DFT results

The reaction MoO2Cl2 → MoO2Cl* + Cl* (dissociative adsorption) on bare p(2×2) reconstruction of Si(100), dimers buckled (periodic surface cell, 1.18 nm²) was studied in RPBE//r²SCAN+rVV10 (remark: not checked against measurements; a more strongly bound state lies off this path; an electron probably moves on adsorption; the surface has already gained unpaired spins), where its adsorption energy before reaction (negative if bound) equals -0.63 eV.
The etch step (*O)2Si(OH)2 + H2O(g) → (*O)Si(OH)3 + *OH (H2O breaking the Si-O back bond) on amorphous SiO₂ surface with an OH density of 4.1 nm⁻² (at one SiO₄ unit with initial-state Si–O distances of 1.60, 1.63, 1.64 and 1.64 Å, lateral cell area 1.45 nm²) was studied in ωB97M-V//r²SCAN+rVV10 with a CCSD(T) cluster correction (remark: not checked against measurements; one patch of a glass that a learned potential made; one site of one small amorphous model; the surface is metastable, as it has a lower form), where its adsorption energy before reaction (negative if bound) equals -0.56 eV.